Calculated properties

formula & case & functional & remark & result \\
\hline
α-cristobalite SiO2(101) with 4.9 single silanols per nm² & reaction O-H* + Ni(acac)2 → O-Ni(acac)* + Hacac (first ligand exchange), 1.63 nm² cell & ωB97M-V//r²SCAN+rVV10 & r2SCAN+rVV10 missed its lab check on barriers; a spin crossing wasn't calculated; its electronic state is in doubt & activation barrier (from the adsorbed state) 0.95 eV; transition-state energy (relative to the separated reactants) -0.47 eV; reverse barrier (from the adsorbed products) 0.25 eV \\
otherwise H-passivated Si(001)-2×1 surface & reaction Si3H8(g) → Si2H5* + SiH3* (dissociative adsorption) at the two atoms of one dimer (bare Si and bare Si), surface cell area 2.36 nm² & r²SCAN+rVV10 & this method missed its lab check on barriers; a lower path may exist & activation barrier (from the adsorbed state) 0.61 eV; transition-state energy (relative to the separated reactants) 0.00 eV; reverse barrier 2.78 eV; overall barrier (largest rise from any state to a later one) 0.61 eV \\